DFT results

Q: What does r2SCAN + transition-state theory with a kT/h prefactor give for an O vacancy in the near-interface region of SiO2 on polar-face 4H-SiC (5.2 Å into the amorphous SiO2 from interface 1, the Si face, (0001), of 4H-SiC against SiO2, total charge 0, reaction: Si-Si + H2 → Si-H + H-Si) (remark: one path at one site in one model; not checked against measurements)?
A: The log₁₀ of the forward reaction rate (s⁻¹) including zero-point energy at 125 °C is -13.0, the log₁₀ of the forward reaction rate (s⁻¹) including zero-point energy at 400 °C is -2.2, the log10 of the ZPE-corrected reverse rate constant in s⁻¹ at 125 °C is -27.2 and the log10 of the ZPE-corrected reverse rate constant in s⁻¹ at 400 °C is -10.6.

Q: What does r2SCAN+rVV10 give for wurtzite GaN with Zn on 4.17% of the cation sites and O on 4.17% of the anion sites (stress-free, one quasi-random Ga46Zn2N46O2 cell, single domain) (remark: not checked against measurements)?
A: The elastic stiffness C11 is 354 GPa, the elastic stiffness C12 is 135 GPa, the elastic stiffness C13 is 99 GPa, the elastic stiffness C33 is 393 GPa and the elastic stiffness C44 is 93 GPa.

Task: estimate the r2SCAN with semicore states result for an O atom (bonded to 1 In, 1 Ga and 1 Zn at 1.84 to 2.09 Å) in low-density amorphous InGaZnO4 (5.53 g/cm³) (quenched structure 7, no defects) (remark: such values missed their lab check; a learned potential made the glass).
Answer: ¹⁷O quadrupolar coupling constant C_Q 3.88 MHz

Q: What does ωB97M-V//r2SCAN+rVV10 give for hexafluoroacetylacetone (enol) adsorbed on amorphous HfO2 with 6.7 OH per nm² (molecularly adsorbed at 0.84 per nm²) (remark: not checked against measurements; one small patch, and a learned potential made the glass; at best metastable, as a reacted form is lower in r2SCAN+rVV10; a bond of the surface opens)?
A: The adsorption energy E_ads (negative = exothermic) is -1.63 eV.

Task: estimate the harmonic transition-state theory on rev-vdW-DF2 result for the bond scission of adsorbed CHCC that gives CH* and C2* on the Si-terminated (10-12) surface of TaSi2 (remark: this method missed its lab check on barriers; the surface itself rearranges).
Answer: 200 °C forward rate constant, log10(k/s⁻¹) -1.9, 300 °C forward rate constant, log10(k/s⁻¹) 0.7 and 400 °C forward rate constant, log10(k/s⁻¹) 2.5

Task: estimate the r2SCAN+rVV10 result for the etch step (*O)2SiF2 + H2O(g) → (*O)SiF2(OH) + *OH (H2O breaking the Si-O back bond) on non-crystalline SiO2 bearing 4.1 fluorine atoms per nm² (Si site with initial bond lengths Si-F 1.56, 1.58 Å and Si-O 1.60, 1.61 Å, breaking the 1.61 Å bond, 1.45 nm² cell) (remark: one patch of a glass that a learned potential made; one site of one small amorphous model; the surface is metastable, as it has a lower form; charges from the smooth valence density).
Answer: net Bader charge on the Si atom involved in the reaction at the transition state 3.27 e and net Bader charge on the H atom involved in the reaction at the transition state 0.68 e

Q: What does r2SCAN-D4/SMD//B3LYP-D4 give for the aqueous cleavage of the Si-Si bond of Si(SiH3)(CH3)(OH)-SiH3 (a cluster model of silicon with carbon) by F⁻ (with 3 extra explicit water molecules and 1 M etchant, via an associative route) (remark: this method missed its lab check)?
A: The ΔG of the reactant complex vs. separated reactants (25 °C) is 17.2 kJ mol⁻¹, the ΔG‡(TS1) vs. separated reactants (Si–F formation, 25 °C) is 55.3 kJ mol⁻¹, the Gibbs free energy of the first intermediate (adduct) relative to the separated reactants at 25 °C is 50.6 kJ mol⁻¹, the Gibbs free energy of TS2 (Si–Si bond cleavage) relative to the separated reactants at 25 °C is 64.9 kJ mol⁻¹, the ΔG(IM2) relative to isolated reactants (bond cleaved, new group on central atom, T = 25 °C) is 39.7 kJ mol⁻¹ and the ΔG(separated reactants → H-transfer TS3) at 25 °C is 34.7 kJ mol⁻¹.

Q: What does GGA-PBEsol give for Ca and Ti co-doped wurtzite GaN (4.17% and 4.17% of cation sites, respectively) (relaxed lattice parameters and positions (zero stress), one Ga44Ca2Ti2N48 SQS, no configurational averaging) (remark: not checked against measurements)?
A: The static relative permittivity ε_r normal to c at constant strain is 10.65 and the κ_33 (static, fixed strain) is 11.95.

Q: What does PBEsol on r2SCAN geometries give for Mn migration by the vacancy mechanism in WC in P-6m2 (on C's site, paired with a vacancy of C, rich limits set by the pure elements or spontaneous vacancies, ignoring other compounds) (remark: the same calculation in r2SCAN missed its lab check; diffusion in real samples may be far faster)?
A: The diffusion activation energy at the equilibrium vacancy concentration under W-rich conditions is 5.06 eV and the diffusion activation energy at the equilibrium vacancy concentration under C-rich conditions is 5.55 eV.

Task: estimate the r2SCAN+rVV10 result for the 180° DW on (11-20) in wurtzite-type ZnO (armchair IDB, ε_11 = ε_22 = +2% (3 = polar axis)) (remark: not checked against measurements; small changes of the gap are unreliable).
Answer: theoretical electronic band gap (of a single domain, on the supercell's k-mesh) 1.23 eV, theoretical electronic band gap (with the walls, on the supercell's k-mesh) 1.23 eV, ΔE_v (relative to single domain) 0.02 eV and conduction band minimum relative to that of a single domain 0.02 eV

Task: estimate the r2SCAN-D4//PBE0-D3(BJ) result for the gas-phase reaction WF5 → WF4 + F.
Answer: bond dissociation enthalpy, ΔH_298 470.1 kJ mol⁻¹

Q: What does r2SCAN + transition-state theory with a kT/h prefactor give for an oxygen vacancy (V_O) in the vicinity of the β-Ga2O3(-201)/amorphous Al2O3 interface (6.0 Å into the β-Ga2O3 from interface 1, total charge 0, reaction: the O vacancy + H2 → 2 H on its cations) (remark: one path at one site in one model; not checked against measurements)?
A: The log10 of the ZPE-corrected reverse rate constant in s⁻¹ at 125 °C is -11.9 and the log10 of the ZPE-corrected reverse rate constant in s⁻¹ at 400 °C is -1.5.

Q: What does transition-state theory on r2SCAN+rVV10 give for the reaction Cl* + SiMe3* → SiMe3Cl (ligand's removal by a reducing agent's fragment; following SiMe3Cl → SiMe3* + Cl*; the grafted Si is bonded to three W of the surface) on clean W(110) (1.13 nm² simulation cell) (remark: not checked against measurements; a higher saddle may lie on the way; the products lie above the transition state)?
A: The log10 k (k in s⁻¹) at 100 °C is -17.0, the log10 k (k in s⁻¹) at 200 °C is -10.4, the log10 k (k in s⁻¹) at 300 °C is -6.1 and the log10 k (k in s⁻¹) at 400 °C is -3.0.

Task: estimate the GGA-PBEsol result for the band of the in-plane vibration of H bonded to three Ru (the higher in wavenumber of 2 such; one mode per cell) at the reacting site before the step OMe* + H* → MeOH (earlier: MeOH dissociates at a bond to H) on bare Ru(0001) (1.0 nm² cell) (remark: such values missed their lab check in r2SCAN+rVV10).
Answer: harm. freq. 841 cm-1

Q: What does HSE06+D3(BJ) give for the sulfur vacancy near the interface between hexagonal BN and monolayer MoS2 (1.5 Å into the monolayer MoS2 from interface 2, at a site bonded to 3 Mo, Fermi level at the VBM of monolayer MoS2, against orthorhombic S8) (remark: one site in one model; includes a wider rearrangement of the stack; not converged with the cell's size; not checked against measurements)?
A: The ΔH_f (q = +1) is 3.45 eV and the ΔH_f (q = 0) is 3.52 eV.

Task: estimate the ωB97X-D3(BJ) result for gaseous LaCl3(NH3)⁺ (doublet, cation of: amminetrichlorolanthanum).
Answer: widest Cl–La–N angle 126 °